Compound, Space group, System, Functional, Remark, Result
amorphous SiO2 with 4.1 Si-CH3 per nm², -, "N atom (in a molecule with no bond to the surface; bonded to 2 C and Hf; one of 3 alike) of intact adsorbed HfCp(NMe2)3, coverage 0.69 per nm²", r2SCAN ΔSCF on r2SCAN+rVV10 geometries, "not checked against measurements; one small patch, and a learned potential made the glass", N 1s BE shift with respect to N attached to 2 C and one Hf in the free CpHf(NMe2)3 molecule -0.83 eV; initial-state N 1s CLS (ref.: N bonded to 2 C and Hf in gas-phase HfCp(NMe2)3) -0.14 eV; final-state component of the N 1s CLS vs N bonded to 2 C and Hf in HfCp(NMe2)3(g) -0.69 eV
wurtzite GaN, P6_3mc, "defect pair of O substituting for N and a vacancy on the N sublattice (O_N–V_N), charge 0, atom: N with 4 Ga at 1.93 to 1.97 Å, 3.2 Å from the defect", PBEsol ΔSCF on r2SCAN geometries, such values missed their lab check, N 1s binding energy shift with respect to the pristine bulk -0.27 eV
bare β-Si3N4(0001), -, "N atom (bonded to 3 H, and to Si of the surface; donating 2 H bonds to N) of intact adsorbed NH3, coverage 0.67 per nm²", HSE06 ΔSCF on r2SCAN+rVV10 geometries, "not checked against measurements; the surface is metastable, as it has a lower form", nitrogen 1s core-electron binding energy shift (ΔCEBE) from N bonded to 3 H in gaseous NH3 0.85 eV
amorphous HfO2 with 6.7 F atoms/nm², -, "N atom (bonded to 2 H and C, and to Hf of the surface) of intact adsorbed aniline, adsorbate coverage of 0.84 per nm²", HSE06 ΔSCF on r2SCAN+rVV10 geometries, "not checked against measurements; one small patch, and a learned potential made the glass; the surface is metastable, as it has a lower form", N 1s XPS chemical shift vs. N bonded to 2 H and C in gas-phase aniline (C6H5NH2) 1.36 eV
(110) surface of molybdenum with a 2×1 superstructure of oxygen in threefold hollows at half-monolayer coverage, -, "N atom (bonded to 2 C and Hf, and to Mo of the surface; one of 2 alike) of intact adsorbed HfCp(NMe2)3, adsorbate coverage of 0.89 per nm²", RPBE ΔSCF on r2SCAN+rVV10 geometries, "not checked against measurements; at best metastable, as a reacted form is lower", "N 1s core-level shift relative to N bonded to 2 C and Hf in gas-phase HfCp(NMe2)3, with the work function of the adsorbate-free surface added 0.13 eV"
clean Ru(0001) surface, -, "N atom (in C2H6N; bonded to 2 C, and to 2 Ru of the surface) of the adsorbed product of the step Ta(NMe2)5 → Ta(NMe2)4* + NMe2*, adsorbate coverage of 0.99 per nm²", r2SCAN ΔSCF on r2SCAN+rVV10 geometries, not checked against measurements; the product may have lower forms, "N 1s binding energy plus the adsorbate-free surface's work function, minus the mean 1s binding energy of the inequivalent N atoms bonded to 2 C and Ta in gas-phase Ta(NMe2)5 0.77 eV; initial-state part of the N 1s shift (relative to N bonded to 2 C and Ta in gaseous Ta(NMe2)5, the mean over its unlike such atoms, after adding the adsorbate-free surface's work function) 3.15 eV; final-state (screening) part of the N 1s shift (relative to N bonded to 2 C and Ta in gaseous Ta(NMe2)5, the mean over its unlike such atoms, after adding the adsorbate-free surface's work function) -2.38 eV"